DFT results

DFT-PBE predicts that the CuFeOSe(11-20) surface (P3m1) (film 7.0 angstroms in thickness) (remark: not the ground state) has a net moment of 0.99 μB per atom.

PET-OMAD-S (machine-learned potential) gives Bi4ZnCdS8 (I-4) an energy of formation of -0.43 eV per atom.

DFT-PBE predicts that Cl incorporated on the Se sublattice (site 1 of 3) in a sheet of HfSSe (substitution level 1/9) (remark: doubtful) has a work function of 5.00 eV.

DFT-PBEsol predicts that hcp nickel (P6_3/mmc) has a lattice constant a of 2.445 Å and a lattice constant c of 4.021 Å. In experiments on it, a = 2.5, c = 4.09 Å (hexagonal, condensed from nickel vapour).

vdW-DF gives Mg3ZnSiGeO8 (P3m1) (remark: doubtful) a hole mass (harmonic mean over directions) of 3.944 m_e.

WC predicts that Mg2CuAg3 (R-3m) has a calculated band gap of 0.00 eV.

DFT (LDA) predicts that a two-dimensional structure of BiSbTe3 (P2_1/m) (1-layer) (remark: doubtful: it includes the strain energy of another functional's geometry) has an energy of formation of -0.09 eV per atom.

DFT-r2SCAN gives Y3Sc3FeSbP (Pm) a mean distance from Sb to its 9 nearest neighbours of 3.132 Å and a mean distance from P to its 9 nearest neighbours of 2.981 Å.